DFT results

crystal, system, theory, "change in the cell's outward dipole (after the step, with any gaseous product gone, from the surface before the step) [e Å]"
α-cristobalite SiO2(101) slab terminated by 4.9 single Si–OH groups per nm² of surface, "etch step (*NH)SiF(CH3)2 + HF(g) + H2O(g) → *NH2 + H2O(g) + SiF2(CH3)2(g) (HF breaking the last Si-N back bond, with H2O as the proton's relay), 1.63 nm² cell", r2SCAN+rVV10, -0.26